1. ordered Hf0.5Ti0.5NbO4(100) surface [Imm2], 10.1 Å thick film: DFT-r2SCAN electronic DOS in a window of about ±0.2 eV centered on the Fermi energy 0.438 states/eV per atom
2. IrB, (100)-oriented slab, approximately 8 Å thick, with Co on the outermost Ir sites: HSE03 electronic DOS in a window of about ±0.2 eV centered on the Fermi energy 0.343 states/eV per atom, spin polarization near the Fermi level -9.33 %, maximum site-projected spin moment 1.538 μB
3. Sr2ZnAl3 [Cm], (010) surface, 11.7 Å film: OFR2 electronic DOS in a window of about ±0.2 eV centered on the Fermi energy 0.599 states/eV per atom
4. NaPdTl2F6 [I4/mmm]: r2SCAN+SOC electronic DOS in a window of about ±0.2 eV centered on the Fermi energy 0.507 states/eV per atom
5. Sc5SbTe4(100) surface [I4/m], 9.2 Å thick film: TASK electronic DOS in a window of about ±0.2 eV centered on the Fermi energy 0.565 states/eV per atom
6. Ca2Pd2Au3(110) surface [C2/m], 12.0 Å thick film: DFT-r2SCAN electronic DOS in a window of about ±0.2 eV centered on the Fermi energy 0.308 states/eV per atom
7. SrMgGe3(001) surface [Cmcm], 6.1 Å thick film: HSEsol (remark: doubtful) electronic DOS in a window of about ±0.2 eV centered on the Fermi energy 0.289 states/eV per atom
8. TaNb2Mo3 [Amm2], (010) surface, 9.6 Å film: DFT-PBEsol electronic DOS in a window of about ±0.2 eV centered on the Fermi energy 1.093 states/eV per atom
9. RuRh4(001) surface [I4/m], 7.5 Å thick film: DFT-r2SCAN electronic DOS in a window of about ±0.2 eV centered on the Fermi energy 1.673 states/eV per atom
10. Au4Ag(110) surface [C2/m], 10.3 Å thick film: DFT-PBEsol electronic DOS in a window of about ±0.2 eV centered on the Fermi energy 0.273 states/eV per atom
11. MgPtIn, (100) film, about 14 Å thick, with Al for the outermost In: BEEF-vdW electronic DOS in a window of about ±0.2 eV centered on the Fermi energy 0.265 states/eV per atom
12. ScAuAg(110) surface [P4/mmm], 5.0 Å thick film: DFT-r2SCAN electronic DOS in a window of about ±0.2 eV centered on the Fermi energy 0.896 states/eV per atom
13. NiWP2(10-10) surface [P6_3/mmc], 8.6 Å thick film: DFT-r2SCAN electronic DOS in a window of about ±0.2 eV centered on the Fermi energy 0.546 states/eV per atom
14. AgIn5(010) surface [Cmmm], 13.1 Å thick film: DFT (LDA) (remark: doubtful) electronic DOS in a window of about ±0.2 eV centered on the Fermi energy 0.391 states/eV per atom
15. RhCo3(0001) surface [P6_3/mmc], 6.1 Å thick film: HSE03 (remark: doubtful: the cells may be in different spin or electronic states, so their differences needn't come from the stated change) electronic DOS in a window of about ±0.2 eV centered on the Fermi energy 0.472 states/eV per atom, spin polarization near the Fermi level -60.79 %, maximum site-projected spin moment 2.235 μB
16. PtPd5(010) surface [C2/m], 8.2 Å thick film: DFT-HSE06 electronic DOS in a window of about ±0.2 eV centered on the Fermi energy 1.167 states/eV per atom
17. VMo4Si3(101) surface [I4/mcm], 4.3 Å thick film: DFT-PBEsol electronic DOS in a window of about ±0.2 eV centered on the Fermi energy 0.678 states/eV per atom
18. Pt8Al, (100)-oriented slab, film thickness ~8 Å, {110}-oriented with respect to the parent cubic axes: rev-vdW-DF2 electronic DOS in a window of about ±0.2 eV centered on the Fermi energy 1.238 states/eV per atom
19. Y2PdGe [P21/m], (010) surface, 12.8 Å film: r2SCAN+SOC electronic DOS in a window of about ±0.2 eV centered on the Fermi energy 0.323 states/eV per atom
20. AgCu9(010) surface [C2/m], 5.4 Å thick film: DFT-HSE06 (remark: doubtful) electronic DOS in a window of about ±0.2 eV centered on the Fermi energy 0.291 states/eV per atom
21. Co2PtNi4(100) surface [Imm2], 6.3 Å thick film: BEEF-vdW electronic DOS in a window of about ±0.2 eV centered on the Fermi energy 1.266 states/eV per atom, spin polarization near the Fermi level -73.47 %, maximum site-projected spin moment 1.979 μB
22. LaIrNi2(11-20) surface [R3m], 8.4 Å thick film: HISS+SOC electronic DOS in a window of about ±0.2 eV centered on the Fermi energy 0.323 states/eV per atom
23. Hf4IrAu(110) surface [P4/mmm], 9.1 Å thick film: MS1 electronic DOS in a window of about ±0.2 eV centered on the Fermi energy 0.749 states/eV per atom
24. MoAl(100) surface [P4/nmm], 9.6 Å thick film: DFT-HSE06 electronic DOS in a window of about ±0.2 eV centered on the Fermi energy 0.491 states/eV per atom